DFT results

Q: What does LDA+SOC give for HfTiVN₃ in P3m1, No. 156?
A: The electronic density of states near the Fermi level (within about 0.2 eV) is 0.467 states/eV per atom.